[PBEsol] ordered Ge0.5Si0.5O2 in P6_3, uniaxial ε_[0001] = +3%, ε_⊥ = 0: average nearest-neighbor distance ⟨d_NN⟩ = 1.650 Å, shortest Ge–neighbor distance in the first coordination shell = 1.745 Å, longest Ge–neighbour distance in the first coordination sphere = 1.747 Å
[HSE06] strontium titanium hafnium oxide (SrTi2HfO6) in R32, under 3 GPa pressure: magnetic moment per atom = 0.20 Bohr magnetons per atom
[r2SCAN] ordered Hf0.5Zr0.5Ta0.5Nb0.5O4 in Cmm2 (remark: doubtful): density of electronic states g(E) within roughly 0.4 eV on either side of the Fermi level = 0.492 states/eV per atom
[revPBE] ordered Hf0.25Ti0.75O2 in Cmmm, ε_[010] = +1.5%, uniaxial: calculated minimum direct band gap = 2.189 eV
[LDA] Zn2GeTe3 in P3m1: E_f = -0.17 eV atom⁻¹
[PBEsol] fcc Co: magnetic moment per atom = 1.64 Bohr magnetons per atom [experiment: saturation moment per atom = 1.7 μB (fcc, bulk phase value)]
[PBE] zirconium tantalum nitride (ZrTa2N3) in C2/m: shortest Ta–neighbor distance in the first coordination shell = 2.165 Å, longest Ta–neighbour distance in the first coordination sphere = 2.252 Å
[PBE] L12 AlFe3 in Pm-3m: density of electronic states g(E) within roughly 0.2 eV on either side of the Fermi level = 0.506 states/eV per atom, ⟨v_F⟩ = 2.841 10⁵ m/s, spin polarization near the Fermi level = -36.94 %, maximum site-projected spin moment = 2.335 μB [experiment: AlFe3 (D03, Fm-3m): ordered moment = 1.46 μB (for Fe, Fe1 site)]
[HSEsol] vanadium chromium aluminum oxide (VCr2AlO6) in R3 (remark: not the ground state): calculated energy band gap = 3.09 eV
[RPBE] intermetallic Zr2PtNi in P4/mmm: E_f = -0.64 eV atom⁻¹
[HSE06] ordered Mg0.2Hg0.2Zn0.6S in R3m: calculated energy band gap = 1.95 eV
[PET-OMat-S (machine-learned potential)] intermetallic Fe3CoMn2 in P3m1 (remark: without LO-TO splitting): highest-frequency Γ mode without LO–TO splitting = 281 cm^-1
[PBEsol] cadmium copper tungsten oxide (CdCuW2O8) in P2: E_f = -1.72 eV atom⁻¹
[PET-OMat-S (machine-learned potential)] intermetallic FeRu in Pm-3m: Hill shear modulus = 91.36 GPa, Hill-averaged Young's modulus = 235.0 GPa, energy relative to the P4/nmm phase = 66.36 meV/atom, ν (Hill average) = 0.286, isotropic aggregate V_P = 5.507 km s⁻¹, transverse elastic wave velocity in the polycrystal = 3.014 km s⁻¹
[r2SCAN] GeTiCSn in P3m1: mass density = 5.611 g/cm3, average nearest-neighbor distance ⟨d_NN⟩ = 2.193 Å, unit cell dimension a = 3.414 Å, c lattice constant = 7.367 Å, average distance from the Ti site to its first coordination shell = 1.974 Å
[PBE] Au3In2Sn3 in Pm, -2.4% biaxial strain in the (010) plane: atomic volume = 24.8 Å3/atom
[Stillinger-Weber (force field)] Zn2HgS2Te in P3m1: Hill shear modulus = 25.02 GPa, Hill-averaged Young's modulus = 68.87 GPa, single-crystal elastic constant C11 = 141.8 GPa, single-crystal elastic constant C12 = 79.06 GPa, single-crystal elastic constant C13 = 73.04 GPa, single-crystal elastic constant C33 = 109.5 GPa
[PET-MAD-S 1.6 (machine-learned potential)] calcium indium phosphide (CaIn2P2) in P6_3/mmc (remark: without LO-TO splitting): highest-frequency Γ mode without LO–TO splitting = 287 cm^-1
[LDA] MgCdZn4O6 in P3m1, +0.5% uniaxial strain along [1-100] (remark: doubtful: the gap is so narrow that the bands may be inverted): directional harmonic mean hole mass ⟨1/m_h*⟩⁻¹ = 0.503 m_0
[PBEsol] CuAu-ordered GaAlN2 in P-4m2: transverse elastic wave velocity in the polycrystal = 4.861 km s⁻¹, Debye temperature from elastic constants = 725.0 K
[SevenNet-0 (machine-learned potential)] indium tin niobium oxide (InSn2NbO6) in P4/mmm: E_f = -1.60 eV atom⁻¹
[PBEsol] ordered Si0.5Sn0.5 in P-3m1: density of electronic states g(E) within roughly 0.2 eV on either side of the Fermi level = 0.311 states/eV per atom
[PBEsol] MoRu2Co in P4/mmm: density of electronic states g(E) within roughly 0.2 eV on either side of the Fermi level = 0.855 states/eV per atom, ⟨v_F⟩ = 4.027 10⁵ m/s
[PET-OMAD-S (machine-learned potential)] intermetallic Al2Sn in I4/mmm (remark: doubtful: it relaxed to a cell whose proportions differ from the given one's by over 8%): E_f = 0.12 eV atom⁻¹